{"formula": "SnS", "sg": "#36", "case": "external pressure of 2 GPa", "measured": "SnS (orthorhombic distorted rocksalt) at ambient pressure: band gap = 1.1 eV", "xc": "PBE0", "theoretical VBM–CBM gap [eV]": 1.60}
{"formula": "YGe3", "sg": "Pm-3m", "xc": "WC", "remark": "doubtful", "mean magnitude of the group velocity on the Fermi surface [10⁵ m/s]": 7.381}
{"formula": "CdBa2O3", "sg": "#71", "xc": "DFT-HSE06", "theoretical smallest direct gap [eV]": 3.228}
{"formula": "RuMnNbTi", "sg": "#35", "xc": "DFT-PBEsol", "density of states within about 0.4 eV of the Fermi energy [states/eV per atom]": 0.400}
{"formula": "InNi6W", "sg": "#123", "xc": "DFT-r2SCAN", "E_form [eV/atom]": -0.06}
{"formula": "Al2GaB2Sb5", "sg": "#160", "case": "-1.5% [0001] uniaxial strain", "xc": "vdW-DF2", "theoretical VBM–CBM gap [eV]": 0.00}
{"formula": "YTlSe2", "sg": "P63/mmc", "xc": "PET-OMAD-S (machine-learned potential)", "E_form [eV/atom]": -1.37}
{"formula": "Sr2Li2PAs", "sg": "#187", "xc": "PET-OMat-S (machine-learned potential)", "V/N [Å³ per atom]": 23.2}